Simulation summary

monoclinic MgPbAsO4F (C2/c) by PBEsol -> mh* (harmonic average over directions) 1.779 m_0
rhombohedral Rh6Nb7 (10-11) surface (R-3m), film 13.3 angstroms in thickness by r2SCAN -> computed bandgap 0.00 eV
monoclinic Zn4HgCd3S8 (Pm), lithium replacing zinc (site 1 of 4), 1 of 8 replaced by HSE06 -> computed widest band gap in the vicinity of the Fermi level 2.216 eV, computed energy separation between the highest filled and lowest empty states 0.000 eV
SnZrS4, bismuth replacing tin in a sheet, 1 of 6 replaced by PBEsol -> vacuum work function 6.55 eV
RbHgF2Br (P21/m), (110) surface, 7.8 Å film by HSE06 -> computed bandgap 4.01 eV
ScNiGa4 (P21/m), Cd substituting for Ga (2-fold site), 1 in 16 by optB88-vdW -> mean density of states in a window of roughly ±0.4 eV centred on EF 0.335 states/eV per atom
tetragonal CaCsHF2 (P4/mmm) by HSE06 -> cell length a 4.540 Å, length of lattice vector c 4.612 Å, density ρ 3.703 g/cm^3, average nearest-neighbor distance ⟨dNN⟩ 2.465 Å, average bond length from F to its 2 closest atoms 2.270 Å
triclinic IrLi3O4 (P-1) by BLYP -> maximum local spin moment 1.009 μB
tetragonal Pd3VTi4 (110) surface (P4/mmm), film 10.2 angstroms in thickness by r2SCAN (remark: doubtful) -> surface energy per unit area 1.76 J/m^2
orthorhombic In2IrO6 (Pnnm) by r2SCAN+D3(BJ) -> mean density of states in a window of roughly ±0.4 eV centred on EF 0.528 states/eV per atom
hexagonal PbPd6ScGe (P-6) by PET-OMAD-S (machine-learned potential) -> polycrystalline transverse sound velocity 1.875 km s⁻¹, Debye temperature ΘD from the average sound velocity 249.2 K
SrNi2ZnF8 (Cmmm), (100) surface, 10.2 Å film by WC (remark: doubtful: it includes the strain energy of another functional's geometry) -> surface energy per unit area 0.64 J/m^2
cubic AlNiRh2 (110) surface (Fm-3m), film 6.2 angstroms in thickness by PBEsol+DMFT -> maximum long-time d-shell magnetic moment in the paramagnetic phase 0.674 μB, highest instantaneous on-site magnetic moment of the d electrons 1.179 μB, ratio of the quasiparticle effective mass to the band mass 1.826
orthorhombic Cd2GeAs4 (Pnma), antimony replacing cadmium, 1 of 8 replaced by mBEEF (remark: doubtful: it includes the strain energy of another functional's geometry) -> substitutional energy 1.66 eV
monoclinic BiSc5Te4 (C2/m), sulfur replacing tellurium (site 1 of 2), 1 of 12 replaced by r2SCAN -> substitutional energy -1.94 eV
tetragonal AlCu5Co (100) surface (I4mm), film 5.2 angstroms in thickness by PBEsol (remark: doubtful: the cells may differ in a second way, such as a distortion that only some of them made, so their differences needn't come from the stated change) -> vacuum work function 4.69 eV